Crystal  System  Method  Remark  Result
bare β-Ga2O3(010)  Cl atom (in Cl3Hf; bonded to Hf, and to Ga of the surface; one of 2 alike) of the adsorbed product of the step HfCl4 → HfCl3* + Cl*, coverage 0.73 per nm²  r2SCAN on r2SCAN+rVV10 geometries  the surface is metastable, as it has a lower form; the product may have lower forms  net Bader charge of the chlorine atom in the ground state -0.62 e; Bader atomic charge q(Cl) in the core-hole final state, hole charge counted 0.05 e; ΔN_Bader of the adsorbate (core-hole state minus ground state, overestimates charge transfer) 0.30; initial-state ΔBE(Cl 2p3/2) range across like atoms (max − min) 0.06 eV
InGaZnO4 (amorphous, low density, 5.53 g/cm³)  Zn atom (bonded to 4 O; 2.88 Å from the defect) at interstitial H (charge -1; as a hydroxyl; nearest metals Ga at 2.4 Å, Zn at 2.5 Å, Zn at 2.5 Å, Zn at 2.9 Å and Ga at 3.1 Å)  r²SCAN  such values missed their lab check; a learned potential made the glass; it may ionize in a larger cell; metals trap two of the electrons, and in HSE06 such forms are almost never as stable as charge +1; includes a lasting rearrangement of the glass  QCC C_Q for Zn-67 24.9 MHz; electric field gradient asymmetry parameter 0.60